First-principles data

crystal, system, theory, remark, "log10 of the Eyring rate per bond in s⁻¹ (80 °C, 1 mol/L of etchant)"
"aqueous scission of the Si-Si bond in Si(OH)2-Si by water, assisted by NH3, on the edge of a 10-atom silicon cage terminated with H, a cluster model of Si (100)", "3 extra explicit H2O, [etchant] = 1 M, associative pathway", ωB97M-V/C-PCM//B3LYP-D4, this method missed its lab check; the change with temperature is unreliable, 3.1